According to r2SCAN meta-GGA, monoclinic Hf4MgN5 (space group C2/m) has a minimum over directions of the r2SCAN phonon-limited resistivity ρ at 300 K of 18.98 μΩ·cm, a maximum-to-minimum directional resistivity ratio from the r²SCAN functional of 1.83, a phonon contribution to the resistivity at 77 K (Ziman formula, r2SCAN meta-GGA) of 3.20 μΩ·cm, a phonon-limited (1/ρ)(dρ/dT) at T = 300 K of 0.416 % per K, a Drude relaxation time at 300 K (r2SCAN) of 5.7 fs and a ħω_p (r²SCAN) of 5.87 eV. According to r2SCAN meta-GGA, HoPt (space group Cmcm) has a minimum over directions of the r2SCAN phonon-limited resistivity ρ at 300 K of 10.37 μΩ·cm, a maximum-to-minimum directional resistivity ratio from the r²SCAN functional of 2.32, a phonon contribution to the resistivity at 77 K (Ziman formula, r2SCAN meta-GGA) of 3.04 μΩ·cm, a r2SCAN phonon-limited TCR at 300 K of 0.343 % per K, a Drude relaxation time at 300 K (r2SCAN) of 12.5 fs and a ħω_p (r²SCAN) of 5.24 eV. According to r2SCAN meta-GGA, hexagonal Pt3Pd3Ti2 (space group P6_3/mmc) has a minimum over directions of the r2SCAN phonon-limited resistivity ρ at 300 K of 33.30 μΩ·cm, a maximum-to-minimum directional resistivity ratio from the r²SCAN functional of 1.54, a phonon contribution to the resistivity at 77 K (Ziman formula, r2SCAN meta-GGA) of 5.27 μΩ·cm, a phonon-limited (1/ρ)(dρ/dT) at T = 300 K of 0.369 % per K, a Drude relaxation time at 300 K (r2SCAN) of 57.6 fs and a ħω_p (r²SCAN) of 1.50 eV. According to r2SCAN meta-GGA, TmZnGe (space group P63/mmc) has a minimum over directions of the r2SCAN phonon-limited resistivity ρ at 300 K of 21.68 μΩ·cm. At the r2SCAN meta-GGA level, orthorhombic Hf3GeN (space group Cmcm) shows a minimum over directions of the r2SCAN phonon-limited resistivity ρ at 300 K of 20.28 μΩ·cm, a maximum-to-minimum directional resistivity ratio from the r²SCAN functional of 3.49, a phonon contribution to the resistivity at 77 K (Ziman formula, r2SCAN meta-GGA) of 5.08 μΩ·cm, a r2SCAN phonon-limited TCR at 300 K of 0.383 % per K, a Drude relaxation time at 300 K (r2SCAN) of 11.7 fs and a ħω_p (r²SCAN) of 3.44 eV. At the r2SCAN meta-GGA level, A15 RhNb3 shows a minimum over directions of the r2SCAN phonon-limited resistivity ρ at 300 K of 33.16 μΩ·cm, a maximum-to-minimum directional resistivity ratio from the r²SCAN functional of 1.00, a phonon contribution to the resistivity at 77 K (Ziman formula, r2SCAN meta-GGA) of 4.89 μΩ·cm, a r2SCAN phonon-limited TCR at 300 K of 0.364 % per K, a Drude relaxation time at 300 K (r2SCAN) of 9.9 fs and a ħω_p (r²SCAN) of 3.87 eV. At the r2SCAN meta-GGA level, hexagonal aluminum diboride (AlB2) (space group P6/mmm) shows a minimum over directions of the r2SCAN phonon-limited resistivity ρ at 300 K of 3.53 μΩ·cm, a maximum-to-minimum directional resistivity ratio from the r²SCAN functional of 1.19, a phonon contribution to the resistivity at 77 K (Ziman formula, r2SCAN meta-GGA) of 0.11 μΩ·cm, a r2SCAN phonon-limited TCR at 300 K of 0.551 % per K, a Drude relaxation time at 300 K (r2SCAN) of 14.6 fs and a ħω_p (r²SCAN) of 9.19 eV. According to r2SCAN meta-GGA, SrAg2Si2 (space group I4/mmm) has a minimum over directions of the r2SCAN phonon-limited resistivity ρ at 300 K of 7.68 μΩ·cm. At the r2SCAN meta-GGA level, monoclinic Sc5Se6 (space group C2/m) shows a minimum over directions of the r2SCAN phonon-limited resistivity ρ at 300 K of 29.22 μΩ·cm. According to r2SCAN meta-GGA, WAs2 (space group C2/m) has a minimum over directions of the r2SCAN phonon-limited resistivity ρ at 300 K of 37.82 μΩ·cm, a maximum-to-minimum directional resistivity ratio from the r²SCAN functional of 3.64, a phonon contribution to the resistivity at 77 K (Ziman formula, r2SCAN meta-GGA) of 11.25 μΩ·cm, a r2SCAN phonon-limited TCR at 300 K of 0.357 % per K, a Drude relaxation time at 300 K (r2SCAN) of 7.8 fs and a ħω_p (r²SCAN) of 3.07 eV. At the r2SCAN meta-GGA level, orthorhombic Zr5Si2As2 (space group Cmce) shows a minimum over directions of the r2SCAN phonon-limited resistivity ρ at 300 K of 44.02 μΩ·cm. At the r2SCAN meta-GGA level, rock-salt lanthanum monoselenide (space group Fm-3m) shows a minimum over directions of the r2SCAN phonon-limited resistivity ρ at 300 K of 22.11 μΩ·cm.